compound & system & functional & remark & C_Q(¹¹⁵In) [MHz] & EFG asymmetry parameter η \\
\hline
a-In-Ga-O (cation ratio In:Ga = 1:1) & In atom (bonded to 4 O; to 5 O without the defect; 3.68 Å from the defect) at an O vacancy (charge +2; the missing O was bonded to 1 In and 2 Ga; nearest metals In at 2.4 Å, Ga at 2.9 Å, In at 3.3 Å, Ga at 3.4 Å and Ga at 3.5 Å) & r²SCAN & such values missed their lab check, which had only other elements; a learned potential made the glass; includes a lasting rearrangement of the glass; the sign means little, as η is near 1 & 256 & 0.94 \\